Simulation summary

formula & case & functional & remark & result \\
\hline
InGaZnO4 (amorphous, low density, 5.53 g/cm³) & interstitial H (charge 0; as H on metal; nearest metals Zn at 1.8 Å, Zn at 1.8 Å, Zn at 2.5 Å, Zn at 2.6 Å and Ga at 2.8 Å) & r2SCAN meta-GGA & not checked against measurements; a learned potential made the glass; the structure isn't a minimum in HSE06; this form is never the stable one in HSE06 & In, Ga and H hyperfine-induced ESR width (SD of the full spectrum about its centre) 13.5 mT; root-mean-square width of the entire electron spin resonance spectrum arising from indium, gallium and hydrogen hyperfine interactions (neglecting the nucleus that broadens it most) 2.4 mT; normalized participation ratio of the spin density (~170-atom cell) 0.055 \\
a-InGaZnO (In:Ga:Zn = 1:3:6) & O vacancy (charge +1; the missing O was bonded to 3 In and 1 Zn; nearest metals In at 2.3 Å, Zn at 2.5 Å, In at 2.5 Å, In at 2.6 Å and In at 3.0 Å) & LAK on r2SCAN geometries & not checked against measurements; a learned potential made the glass; it may ionize in a larger cell; this form is never the stable one in HSE06 & In, Ga and H hyperfine-induced ESR width (SD of the full spectrum about its centre) 320.4 mT; root-mean-square width of the entire electron spin resonance spectrum arising from indium, gallium and hydrogen hyperfine interactions (neglecting the nucleus that broadens it most) 37.0 mT; normalized participation ratio of the spin density (~150-atom cell) 0.072 \\
amorphous In-Zn oxide (In:Zn = 1:2) & interstitial H (charge 0; as H on metal; nearest metals Zn at 1.8 Å, Zn at 1.8 Å, In at 3.0 Å, In at 3.1 Å and Zn at 3.2 Å) & LAK on r2SCAN geometries & not checked against measurements; a learned potential made the glass; the structure isn't a minimum in HSE06; this form is never the stable one in HSE06 & In, Ga and H hyperfine-induced ESR width (SD of the full spectrum about its centre) 12.6 mT; root-mean-square width of the entire electron spin resonance spectrum arising from indium, gallium and hydrogen hyperfine interactions (neglecting the nucleus that broadens it most) 4.8 mT; normalized participation ratio of the spin density (~160-atom cell) 0.072 \\
amorphous In-Ga oxide (In:Ga = 1:2) & O vacancy (charge +1; the missing O was bonded to 2 In and 1 Ga; nearest metals Ga at 1.9 Å, In at 2.7 Å, Ga at 3.0 Å, Ga at 3.2 Å and In at 3.2 Å) & LAK on r2SCAN geometries & not checked against measurements; a learned potential made the glass; it may ionize in a larger cell; this form is never the stable one in HSE06 & In, Ga and H hyperfine-induced ESR width (SD of the full spectrum about its centre) 163.3 mT; root-mean-square width of the entire electron spin resonance spectrum arising from indium, gallium and hydrogen hyperfine interactions (neglecting the nucleus that broadens it most) 19.1 mT; normalized participation ratio of the spin density (~180-atom cell) 0.021 \\
a-InGaZnO (In:Ga:Zn = 1:1:2) & O vacancy (charge +1; the missing O was bonded to 2 Ga and 1 Zn; nearest metals Ga at 1.6 Å, Ga at 2.0 Å, Zn at 2.3 Å, Zn at 3.5 Å and Ga at 3.6 Å) & r2SCAN meta-GGA & not checked against measurements; a learned potential made the glass; this form is never the stable one in HSE06 & In, Ga and H hyperfine-induced ESR width (SD of the full spectrum about its centre) 71.1 mT; root-mean-square width of the entire electron spin resonance spectrum arising from indium, gallium and hydrogen hyperfine interactions (neglecting the nucleus that broadens it most) 9.0 mT; normalized participation ratio of the spin density (~160-atom cell) 0.048 \\
a-InGaZnO (In:Ga:Zn = 2:1:1) & O vacancy (charge +1; the missing O was bonded to 3 In and 1 Zn; nearest metals Zn at 1.9 Å, In at 2.0 Å, In at 2.4 Å, In at 2.7 Å and Zn at 3.5 Å) & HSE06 on r2SCAN geometries & not checked against measurements; a learned potential made the glass; this form is never the stable one in HSE06 & In, Ga and H hyperfine-induced ESR width (SD of the full spectrum about its centre) 233.2 mT; root-mean-square width of the entire electron spin resonance spectrum arising from indium, gallium and hydrogen hyperfine interactions (neglecting the nucleus that broadens it most) 13.5 mT; normalized participation ratio of the spin density (~170-atom cell) 0.050 \\
amorphous In-Ga-Zn oxide (In:Ga:Zn = 1:2:1) & interstitial H (charge 0; as H on metal; nearest metals Zn at 1.8 Å, Ga at 2.5 Å, Ga at 2.9 Å, Ga at 3.0 Å and Ga at 3.1 Å) & LAK on r2SCAN geometries & not checked against measurements; a learned potential made the glass; this form is never the stable one in HSE06 & In, Ga and H hyperfine-induced ESR width (SD of the full spectrum about its centre) 20.3 mT; root-mean-square width of the entire electron spin resonance spectrum arising from indium, gallium and hydrogen hyperfine interactions (neglecting the nucleus that broadens it most) 3.5 mT; normalized participation ratio of the spin density (~170-atom cell) 0.028 \\
amorphous In-Ga-Zn oxide (In:Ga:Zn = 3:2:1) & O vacancy (charge +1; the missing O was bonded to 1 In, 1 Ga and 1 Zn; nearest metals Ga at 1.9 Å, Zn at 2.5 Å, In at 2.6 Å, In at 3.1 Å and Ga at 3.4 Å) & HSE06 on r2SCAN geometries & not checked against measurements; a learned potential made the glass; it may ionize in a larger cell; this form is never the stable one in HSE06 & In, Ga and H hyperfine-induced ESR width (SD of the full spectrum about its centre) 106.0 mT; root-mean-square width of the entire electron spin resonance spectrum arising from indium, gallium and hydrogen hyperfine interactions (neglecting the nucleus that broadens it most) 24.4 mT; normalized participation ratio of the spin density (~170-atom cell) 0.026 \\
a-InGaZnO (In:Ga:Zn = 1:3:2) & O vacancy holding one H (charge 0; as H on metal; the missing O was bonded to 2 In and 1 Ga; nearest metals In at 1.7 Å, In at 2.0 Å, Ga at 2.2 Å, Zn at 3.4 Å and Zn at 3.5 Å) & HSE06 on r2SCAN geometries & not checked against measurements; a learned potential made the glass; this form is never the stable one in HSE06 & In, Ga and H hyperfine-induced ESR width (SD of the full spectrum about its centre) 492.1 mT; root-mean-square width of the entire electron spin resonance spectrum arising from indium, gallium and hydrogen hyperfine interactions (neglecting the nucleus that broadens it most) 57.5 mT; normalized participation ratio of the spin density (~170-atom cell) 0.032 \\
amorphous In-Ga-Zn oxide (In:Ga:Zn = 1:4:1) & O vacancy (charge +1; the missing O was bonded to 3 Ga; nearest metals Ga at 1.8 Å, Ga at 2.0 Å, Ga at 2.2 Å, Zn at 2.9 Å and Ga at 2.9 Å) & HSE06 on r2SCAN geometries & not checked against measurements; a learned potential made the glass; it may ionize in a larger cell; this form is never the stable one in HSE06 & In, Ga and H hyperfine-induced ESR width (SD of the full spectrum about its centre) 83.0 mT; root-mean-square width of the entire electron spin resonance spectrum arising from indium, gallium and hydrogen hyperfine interactions (neglecting the nucleus that broadens it most) 16.5 mT; normalized participation ratio of the spin density (~170-atom cell) 0.034 \\
gallium zinc oxide (amorphous, 1 Ga per 5 Zn) & O vacancy (charge +1; the missing O was bonded to 1 Ga and 3 Zn; nearest metals Ga at 1.5 Å, Zn at 1.9 Å, Zn at 2.2 Å, Zn at 2.3 Å and Zn at 3.4 Å) & HSE06 on r2SCAN geometries & not checked against measurements; a learned potential made the glass; this form is never the stable one in HSE06 & In, Ga and H hyperfine-induced ESR width (SD of the full spectrum about its centre) 44.2 mT; root-mean-square width of the entire electron spin resonance spectrum arising from indium, gallium and hydrogen hyperfine interactions (neglecting the nucleus that broadens it most) 0.3 mT; normalized participation ratio of the spin density (~150-atom cell) 0.052 \\
amorphous In-Ga-Zn oxide (In:Ga:Zn = 4:2:3) & O vacancy (charge +1; the missing O was bonded to 1 In, 1 Ga and 2 Zn; nearest metals Ga at 1.7 Å, Zn at 2.1 Å, Zn at 2.2 Å, In at 2.4 Å and Zn at 3.5 Å) & r2SCAN meta-GGA & not checked against measurements; a learned potential made the glass; this form is never the stable one in HSE06 & In, Ga and H hyperfine-induced ESR width (SD of the full spectrum about its centre) 71.6 mT; root-mean-square width of the entire electron spin resonance spectrum arising from indium, gallium and hydrogen hyperfine interactions (neglecting the nucleus that broadens it most) 18.0 mT; normalized participation ratio of the spin density (~170-atom cell) 0.046 \\